LDA predicts that monolayer SnSiSSe adopting the SnS structure, with Si and Se located above Sn and S (after relaxation of an initially polar structure) (remark: not checked against measurements; another form is lower than the polar one) has a lattice constant along the armchair axis of 4.086 Å, a lattice constant along the zigzag axis of 3.876 Å, a thickness between its outer atomic planes of 2.65 Å, a polar displacement of the metals along the armchair axis of 0.281 Å, an in-plane 2D polarization of 308 pC/m and an electrostatic potential step (vacuum above minus below) of -0.814 V.

PBEsol gives monolayer SiTe (SnS type) (after relaxation of an initially polar structure) (remark: not checked against measurements; another form is lower than the polar one) a lattice constant along the armchair axis of 4.154 Å, a lattice constant along the zigzag axis of 4.066 Å, a thickness between its outer atomic planes of 2.92 Å and a polar displacement of the metals along the armchair axis of 0.225 Å.